{"formula": "LiNbO3-type TiMgO3", "sg": "R3c, no. 161", "case": "uniaxially strained by +0.75% along [1-100]", "xc": "r²SCAN", "hole mass (harmonic mean over directions) [m_e]": 2.016, "energy relative to the unstrained cell [meV/atom]": 0.454, "uniaxial stress, positive in tension [GPa]": 1.900}
{"formula": "Cs2SiCl5Br", "sg": "I4mm", "xc": "PBEsol", "hole mass (harmonic mean over directions) [m_e]": 1.434, "shear modulus (Hill average) [GPa]": 6.39, "Young's modulus (Hill average) [GPa]": 16.23, "elastic constant C11 [GPa]": 22.26, "elastic constant C12 [GPa]": 5.95}
{"formula": "YMgNaI6", "sg": "P312, no. 149", "xc": "AM05", "remark": "doubtful", "hole mass (harmonic mean over directions) [m_e]": 0.956}
{"formula": "MgGeO3", "sg": "P4mm, no. 99", "case": "in the unit cell of MgTiO3", "xc": "rev-vdW-DF2", "remark": "doubtful", "hole mass (harmonic mean over directions) [m_e]": 1.658}
{"formula": "C6H6BrN", "sg": "P21/m, no. 11", "case": "external pressure of 1.5 GPa", "xc": "LDA", "remark": "doubtful", "hole mass (harmonic mean over directions) [m_e]": 3.649}
{"formula": "PbNb6O16", "sg": "Amm2", "xc": "r²SCAN", "remark": "doubtful", "hole mass (harmonic mean over directions) [m_e]": 1.975}
{"formula": "ZnWO4", "sg": "P2/c", "case": "at 5 GPa", "xc": "PBEsol", "remark": "doubtful", "hole mass (harmonic mean over directions) [m_e]": 1.039}
{"formula": "Al3ScC3", "sg": "P63/mmc, no. 194", "xc": "r2SCAN+rVV10", "remark": "doubtful: the gap is so narrow that the bands may be inverted", "hole mass (harmonic mean over directions) [m_e]": 0.327}
{"formula": "ZrNa2SeO6", "sg": "R-3, no. 148", "xc": "PBEsol", "hole mass (harmonic mean over directions) [m_e]": 2.627, "Young's modulus (Hill average) [GPa]": 203.6, "elastic constant C11 [GPa]": 278.6, "elastic constant C12 [GPa]": 88.54, "elastic constant C13 [GPa]": 90.68}
{"formula": "Al5N3As2", "sg": "C2, no. 5", "xc": "r2SCAN+D3(BJ)-ATM+SOC", "remark": "doubtful", "hole mass (harmonic mean over directions) [m_e]": 1.377}
{"formula": "C5H12O4", "sg": "I-4, no. 82", "xc": "LDA", "hole mass (harmonic mean over directions) [m_e]": 3.106}
{"formula": "Rb2SiH6", "sg": "Fm-3m, no. 225", "case": "(111) in-plane biaxial strain of -1%", "xc": "vdW-DF2", "hole mass (harmonic mean over directions) [m_e]": 1.500}
{"formula": "TaSb2BiO10", "sg": "Cm, no. 8", "case": "external pressure of 8 GPa", "xc": "PBEsol", "remark": "doubtful", "hole mass (harmonic mean over directions) [m_e]": 1.832}
{"formula": "Gd2CN2O2", "sg": "P-3m1, no. 164", "case": "(0001) in-plane biaxial strain of -0.75%", "xc": "r²SCAN", "hole mass (harmonic mean over directions) [m_e]": 3.374, "largest spin moment on one atom [μB]": 6.911, "energy relative to the unstrained cell [meV/atom]": 1.070, "mean in-plane stress, positive in tension [GPa]": -1.589}
{"formula": "AuCuBa4As2", "sg": "P4/mmm, no. 123", "xc": "BEEF-vdW", "hole mass (harmonic mean over directions) [m_e]": 0.223}
{"formula": "NiPdSn2S6", "sg": "Cm", "xc": "rev-vdW-DF2", "hole mass (harmonic mean over directions) [m_e]": 2.235}
{"formula": "layered NbLiO2", "case": "uniaxially strained by -1.5% along [1-100]", "xc": "mTASK", "hole mass (harmonic mean over directions) [m_e]": 0.667}
{"formula": "Al2CaS4", "sg": "I422, no. 97", "case": "uniaxially strained by +1.6% along [100]", "xc": "LDA", "remark": "doubtful", "hole mass (harmonic mean over directions) [m_e]": 1.104}
{"formula": "ordered Sr5N2Se0.5S1.5", "sg": "P1, no. 1", "case": "(010) in-plane biaxial strain of -1%", "xc": "AM05", "hole mass (harmonic mean over directions) [m_e]": 1.944}
{"formula": "TiHfYKO6", "sg": "F-43m, no. 216", "xc": "LDA", "remark": "doubtful", "hole mass (harmonic mean over directions) [m_e]": 1.159}
{"formula": "FeK2Se2O6", "sg": "R-3m, no. 166", "xc": "OFR2", "hole mass (harmonic mean over directions) [m_e]": 6.522, "largest spin moment on one atom [μB]": 3.572}
{"formula": "NbScLu2O7", "sg": "Cm, no. 8", "xc": "r²SCAN", "remark": "doubtful", "hole mass (harmonic mean over directions) [m_e]": 1.880}
{"formula": "Ga2Al2NP3", "sg": "Cm", "case": "+1% biaxial strain in the (100) plane", "xc": "TASK", "hole mass (harmonic mean over directions) [m_e]": 0.306}
{"formula": "SbCl5", "sg": "P21/c", "case": "at 4 GPa", "xc": "vdW-DF3-opt2", "hole mass (harmonic mean over directions) [m_e]": 2.083}